DFT results

| Compound | Case | Theory | Remark | As 3d5/2 core-level shift with respect to the substrate line [eV] |
|---|---|---|---|---|
| clean GaAs(110) surface | surface As atom (bonded to 3 Ga, and to Hf of the adsorbate; 0.1 Å below the adsorbate-free surface's top heavy atom) beside intact adsorbed Hf(NMe2)4, coverage 0.74 per nm² | HSE06 ΔSCF on r²SCAN+rVV10 geometries | its lab check passed, but had no case like this | -0.35 |
| clean In0.5Ga0.5As(110) surface | surface As atom (bonded to 2 Ga and In, and to Mo of the adsorbate; 0.4 Å below the adsorbate-free surface's top heavy atom) beside intact adsorbed MoO2Cl2, coverage 0.69 per nm² | PBEsol ΔSCF on r²SCAN+rVV10 geometries | its lab check passed, but had no case like this; the alloy is an ordered stand-in | 0.36 |